First-principles data

[r²SCAN] PbTe2 in Pa-3: rigidity modulus = 7 GPa, tensile modulus = 21 GPa
[Boltzmann equation in PET-MAD, on a structure that the potential relaxed and DFT didn't] PbMg2O4 in P4122, temperature: 300: isotropic average of the lattice thermal conductivity κl at 300 K from MLP-based BTE calculations = 10.54 W/(m K), phonon thermal conductivity in the direction of highest conductivity at 300 K from Boltzmann transport calculations with an ML potential = 11.77 W/(m K), lattice thermal conductivity along the least conductive direction at 300 K (BTE, machine-learned potential) = 9.93 W/(m K), MLIP-based Boltzmann-transport lattice thermal conductivity anisotropy (highest/lowest direction) at 300 K = 1.19, average lattice thermal conductivity without isotope scattering at 300 K from the Boltzmann transport equation with a machine-learned interatomic potential = 10.61 W/(m K), avg. phonon linewidth/frequency (300 K, BTE, ML potential) = 1.12 %